interstitial-type H defect near the boundary of non-crystalline HfO2 on non-crystalline Al2O3, site in a-Al2O3 at 0.3 Å from interface no. 2, bound to 1 O in the +1 state and to 2 Hf in the -1 state by HISS (remark: one site in one model; a metastable level in HSE06; its depth differs with its charge; the same calculation in HSE06 missed its lab check) -> Fermi level above the amorphous HfO2 VBM at which charge states +1 and 0 have equal formation energy 5.86 eV
single Mo adatom on 1 ML pseudomorphic Au/Ru(0001) by transition-state theory on RPBE with r2SCAN+rVV10's prefactor (remark: not checked against measurements; the added element's arrangement is assumed) -> adatom hop rate per path along the easy diffusion direction at 25 °C 1.4e+10 s⁻¹, adatom hop rate per path along the easy diffusion direction at 100 °C 3.4e+10 s⁻¹
a free-standing (110) film of 4 cation layers cut from rutile (P42/mnm) TiO2, 2×1 cell, with 1 NH3 taken up on each face per 38 Å² cell by r2SCAN on r2SCAN+rVV10 geometries (remark: not checked against measurements; these methods wrongly put other TiO2 phases below rutile) -> E_rel (refs. bulk P42/mnm rutile and free NH3, 0 K) 48.1 meV per cation
a-InGaZnO4 (low density, 5.53 g/cc), Zn atom (bonded to 4 O; to 5 O without the defect; 3.44 Å from the defect) at an O vacancy (charge 0; the missing O was bonded to 2 In and 1 Zn; nearest metals In at 1.6 Å, In at 1.9 Å, Zn at 3.4 Å, Zn at 3.4 Å and Zn at 3.5 Å) by r²SCAN (remark: not checked against measurements; a learned potential made the glass; with the core hole its sign may differ) -> Zn 1s XPS binding energy shift (initial-state approximation) referenced to the mean of all Zn sites in the defect-free film 0.28 eV, initial-state ΔBE(Zn 1s) vs. the same atom without the defect 0.28 eV
OH-terminated α-cristobalite SiO2(101) bearing 4.9 single Si–OH groups per square nanometer, O atom (in C12H15HfO; bonded to H and Hf; accepting 2 H bonds from O) of the adsorbed product of the step O-Hf(MeCp)2(OMe)* + H2O + H2O → O-Hf(MeCp)2(OH)* + MeOH + H2O (earlier: Hf(MeCp)2Me(OMe) binds at O-H and loses Me as CH4), at a coverage of 0.61/nm² by HSE06 ΔSCF on r2SCAN+rVV10 geometries (remark: its lab check passed, but had no case like this; the product may have lower forms) -> O 1s XPS peak position on a binding-energy scale zeroed at the adsorbate-free surface's vacuum level and calibrated with one measured line 537.42 eV, XPS chemical shift of O 1s from the substrate component -0.54 eV
aluminum at the coincidence-lattice interface of molybdenum (110) with the (0001) face of β-phase Si3N4, substitutional at the Mo site under greatest compression, 1.05 nm² per solute, 15:2 supercell matching, rotation 19.5°, in-plane strain in Si3N4 of 3.6% and 1.5% by r²SCAN (remark: not checked against measurements; an idealized interface, with no sites tried inside the Si3N4) -> segregation energy from substitutional solution in bulk molybdenum (negative when the solute is bound) 0.41 eV
gas-phase reaction Al(CH3)ClF → AlF + CH3Cl by ωB97M(2)//PBE0-D3(BJ) (remark: not checked against measurements) -> ΔH_298K of reaction 276.7 kJ mol⁻¹
PHBr⁻ formation by electron attachment to gas-phase PH2Br with loss of a neutral hydrogen atom by PBE0-D3(BJ)//ωB97X-D3(BJ) (remark: not checked against measurements) -> 0 K thermochemical threshold energy 1.66 eV
zinc-blende InAs, Hf on the In site by DD-RSH-CAM + a hydrogenic model with r2SCAN's band mass (remark: spin-orbit coupling matters here, and is left out; less sure for a partly filled d or f shell; this method missed its lab check) -> (0/+1) donor level above the valence band 0.53 eV, donor ionization energy (0/+1) 0.00 eV
hydroxylated α-Al2O3(0001), with 15.3 bridging OH per nm², Cl atom (in Cl3HMoO; bonded to Mo; one of 3 alike) of the adsorbed product of the step O-MoCl4* + H2O → O-MoCl3(OH)* + HCl (earlier: MoCl5 binds at O-H and loses Cl as HCl), coverage 0.73 per nm² by PBEsol ΔSCF on r2SCAN+rVV10 geometries (remark: not checked against measurements; the product may have lower forms) -> Cl 2p3/2 BE shift (reference: Cl attached to H in HCl vapor) -4.58 eV
a-HfO2 with a surface OH coverage of 6.7 per nm², reaction Ru(tmm)(CO)3 → Ru(tmm)(CO)2* + CO (Ru(tmm)(CO)3 = tricarbonyl(trimethylenemethane)ruthenium) at a full inhibitor layer of ethanol (bound by EtOH + OH* → C2H5O* + H2O; 5.9 per nm²), less one molecule per cell,, slab cell with a surface area of 1.19 nm² by r2SCAN+rVV10 (remark: one patch of a glass that a learned potential made) -> length of the reacting Ru–O bond in the transition-state structure 2.92 Å, length of the reacting Ru–C bond in the transition-state structure 2.67 Å
reaction 3 IrCl(CO)3(g) + 13/2 SiH4(g) → Ir3Si5(s) + 3/2 SiCl2(g) + 9 CO(g) + 13 H2(g) by r2SCAN+rVV10//rev-vdW-DF2 (remark: this method missed its lab check, putting depositions too far uphill) -> ΔE_el for the reaction 0.04 eV, ΔG_rxn (200 °C, each gas at 1 bar) -8.80 eV, ΔG_rxn (300 °C, each gas at 1 bar) -10.45 eV, ΔG_rxn (400 °C, each gas at 1 bar) -12.12 eV
reaction cyclo[CCCHCHCHCH]* → CCHCHCHCHC* on Si-terminated C54-TiSi2(111) by optB88-vdW//rev-vdW-DF2 (remark: not checked against measurements) -> ΔE_r (each adsorbed species calculated separately) 0.99 eV
clean Si(001)-(2×1) with a single substitutional P in the top layer, at the nearest equivalent site not directly bonded to the reaction site, reaction Si2H6(g) → Si2H5* + H* (dissociative adsorption) at the two atoms of one dimer (bare Si and bare Si), lateral cell area of 2.36 nm² by r2SCAN+rVV10 -> r(Si-Si), bond formed, in the product geometry 2.34 Å, H–Si distance for the bond formed in the reaction, in the product 1.49 Å
diamond cubic Si (Fd-3m), Ge on Si's site next to a vacancy of Si, charge +1, spin 1/2, about Cs symmetry, nucleus: Si with 4 Si at 2.35 to 2.36 Å, 3.84 Å from the atom with the most spin by DD-PBE0 on HSE06 geometries (remark: sensitive to the k-mesh; the isotropic part lacks core polarization) -> isotropic ²⁹Si hyperfine parameter A_iso -25.5 MHz, A_dip(²⁹Si) (A∥ = A_iso + 2A_dip) -4.73 MHz
gaseous Hacac, name: acetylacetone (enol) by ωB97X-D3(BJ) -> E_ZPE 3.366 eV
CH3O-covered Al/Sc-terminated Al3Sc(111), lateral cell area: 1.16 nm² by rev-vdW-DF2 -> work function of the adsorbate-covered surface at 0.9 per nm² 3.98 eV, mean Bader partial charge summed over each adsorbate, at 0.9 adsorbates per square nanometer -0.96 e, work function of the adsorbate-covered surface at 3.4 per nm² 2.90 eV, mean Bader partial charge summed over each adsorbate, at 3.4 adsorbates per square nanometer -0.98 e, work function of the adsorbate-covered surface at 5.2 per nm² 2.72 eV, mean Bader partial charge summed over each adsorbate, at 5.2 adsorbates per square nanometer -0.92 e
bixbyite In2O3, Cr on the In site, charge +1, spin 1, on the In site with 6 O at a mean 2.19 Å, about C2 symmetry, nucleus: In with 6 O at 2.16 to 2.30 Å, 3.35 Å from the atom with the most spin, mean of 2 alike by r2SCAN on HSE06 geometries -> e²Qq/h of ¹¹⁵In 186 MHz, integrated spin magnetization in the atom's Voronoi volume 0.005 electrons
a-SiN:H with 20 at.% H (Si44N62H26 model), reaction Si-H + NH3 → Si-NH2 + H2 of one molecule with one Si-H bond, at one 1.48 Å bond picked as typical, with the attacked Si bonded to H at 1.48, N at 1.71, N at 1.75 and N at 1.75 Å, and the leaving H to 1 Si, at the transition state by r2SCAN+rVV10 (remark: the glass is a bond-switching model; the highest of 2 saddles) -> net atomic charge on the attacked Si (Bader) 3.05 e, partial charge (Bader) on the leaving H -0.44 e, q_Bader(N of the molecule) -1.57 e, Bader charge of the transferred hydrogen 0.49 e
amorphous In-Zn oxide (In:Zn = 1:5), O atom (bonded to 1 In and 3 Zn at 1.96 to 2.22 Å), defect-free, quenched sample 1 by r²SCAN (remark: such values missed their lab check; a learned potential made the glass) -> ¹⁷O NMR quadrupolar coupling parameter C_Q 1.35 MHz, asymmetry parameter of the nuclear quadrupole interaction 0.81
gas-phase dissociative electron attachment e⁻ + Al(EtCp)Me2 → AlMe2 + EtCp⁻ by r2SCAN-D4//ωB97X-D3(BJ) (remark: not checked against measurements) -> 0 K thermochemical threshold energy 1.59 eV
reaction CH3NCH* + O* → CH3NC* + OH* on the Cu(111) surface by rev-vdW-DF2 -> r(C···H) of the scissile bond in the transition structure 1.28 Å, H-O bond length in the transition state (forming bond) 1.33 Å, ν‡ (magnitude of the imaginary frequency, fixed slab) 1096 cm-1, net Bader charge of the adsorbate at the transition state -0.77 e, ZPE difference between transition state and initial state -0.15 eV
an O vacancy near the interface of amorphous Al2O3 on amorphous In3GaZn2O8, 0.1 Å into the amorphous In3GaZn2O8 from interface 1, at a site bonded to 1 Al + 1 Ga + 1 In by HSE06 (remark: one site in one model; a lower structure may be missing; this method missed its lab check) -> Hubbard U of the defect level, U_eff, with q = +1 as the middle charge state -1.19 eV
amorphous In-Zn-O with In:Zn = 2:1, O atom (bonded to 3 In and 1 Zn at 1.99 to 2.17 Å), quenched structure 1, no defects by HSE06 on r2SCAN geometries (remark: such values missed their lab check; a learned potential made the glass) -> ¹⁷O NMR quadrupolar coupling parameter C_Q 1.40 MHz
amorphous In-Zn-O with In:Zn = 1:3, O atom (neighbours Zn at 1.88 Å (which has 4 O), Zn at 2.02 Å (5 O), Zn at 2.06 Å (4 O), In at 2.32 Å (4 O); 3.4 Å from the defect) at an O vacancy (charge 0; the missing O was bonded to 1 In and 3 Zn; nearest metals Zn at 1.7 Å, In at 1.9 Å, Zn at 1.9 Å, Zn at 2.2 Å and Zn at 3.0 Å), 1 eV broadening applied, energy calibrant: measured ZnO peak by r2SCAN with half a core hole (remark: such values missed their lab check; a learned potential made the glass; it may ionize in a larger cell) -> O K-edge onset energy (σ = 0.25 Mb) 530.97 eV, O K-edge XAS intensity-weighted average energy (IWAE, 528–548 eV) 538.62 eV, O K-edge XAS peak position (1st of 3 peaks) 534.6 eV, position of the 2nd of 3 oxygen K-edge absorption peaks 536.4 eV, O K-edge XAS peak energy E_peak (3rd of 3) 540.3 eV
amorphous In-Ga-O with In:Ga = 1:1, In atom (bonded to 6 O; 2.91 Å from the defect) at an O vacancy holding two H (charge +2; as one H on metal and a hydroxyl; the missing O was bonded to 1 In and 2 Ga; nearest metals Ga at 1.8 Å, Ga at 1.9 Å, In at 2.4 Å, Ga at 3.4 Å and In at 3.8 Å) by HSE06 on r2SCAN geometries (remark: such values missed their lab check, which had only other elements; a learned potential made the glass) -> indium-115 quadrupolar coupling C_Q 183 MHz
fcc Ag, Co substitutional by RPBE (remark: the same calculation in PBEsol missed its lab check) -> defect relaxation volume -5.9 Å^3, dE_f/dε for biaxial strain in the (111) plane, tension positive 32 meV/%, strain derivative of the defect formation energy under uniaxial tension along [100] 4 meV/%
the gas-phase dissociative electron attachment e⁻ + InMe3 → InMe2 + CH3⁻ by PBE0-D3(BJ)//ωB97X-D3(BJ) (remark: not checked against measurements) -> 0 K thermochemical threshold energy 2.67 eV
EtOH adsorbed on bare TiN(100), molecular adsorption, coverage 0.86 nm⁻² by RPA@PBEsol//r2SCAN+rVV10 (remark: not checked against measurements) -> adsorption energy (negative if bound) -0.71 eV
a free-standing (101) film of 5 cation layers cut from non-polar orthorhombic (Pbcn) ZrO2, indexed on a 5.0 × 5.6 × 5.2 Å cell, bare by r2SCAN+rVV10 (remark: not checked against measurements; the Pbcn crystal isn't quite a minimum; the film left that phase as it relaxed, and what it became depends on the search) -> excess stress per surface in the direction of the 5.62 Å cell edge (positive values tensile) 3.32 N/m, excess stress per surface transverse to the 5.62 Å cell edge (positive values tensile) 5.07 N/m, absolute in-plane excess shear stress per surface parallel to the 5.62 Å cell edge 0.09 N/m
adsorbed N2 on Si-terminated tetragonal MoSi2(112) by rev-vdW-DF2 -> change in zero-point energy upon adsorption 0.02 eV, net adsorbate charge (Bader partitioning of the electron density) -0.04 e, work function shift on adsorption at 1 adsorbate per 1.24 nm² 0.00 eV, highest harmonic wavenumber of the adsorbate 2336 cm-1
isolated system of one neutral boron atom and one neutral sodium atom, most stable electronic state found, E = 0 for the dissociated atoms by scalar-relativistic LDA (remark: not checked against measurements) -> E_int at R = 0.25 Å 881.2 eV, E_int at R = 0.3 Å 623.5 eV, E_int at R = 0.35 Å 451.2 eV, E_int at R = 0.4 Å 328.5 eV, E_int at R = 0.45 Å 240.5 eV, E_int at R = 0.5 Å 177.4 eV